DFT results

F-decorated V_O near the interface between SiO2 and the polar GaN surfaces, 1.4 Å into the amorphous SiO2 from interface 2, the N face, (000-1), of GaN against SiO2 by r²SCAN (remark: one site in one model; not checked against measurements) -> binding energy of F referenced to interstitial F (4.2 Å into the amorphous SiO2), Fermi energy at the CBM of GaN, positive = bound 0.76 eV